Simulation summary

crystal & space group & case & functional & surface energy σ [J m⁻²] \\
\hline
LaPtGe2 & Cmcm & (001) surface plane & r²SCAN & 0.99 \\
MoPt2-type VPt2 & Immm & (015) surface plane & r²SCAN & 2.20 \\
NbMn2Ni9 & P4/mmm & (001) surface plane & r²SCAN & 2.34 \\
GaTi3N2 & P63/mmc & (20-21) surface plane & r²SCAN & 1.82 \\
Rb2Se2O7 & C2/c & (110) surface plane & r²SCAN & 0.21 \\
BaMg5Tl2 & Immm & (110) surface plane & r²SCAN & 0.69 \\
Hf3Ta2Ge3 & P63/mcm & (21-30) surface plane & r²SCAN+rVV10 & 2.57 \\
LiCu3 & I4/mmm & (001) surface plane & r²SCAN & 1.36 \\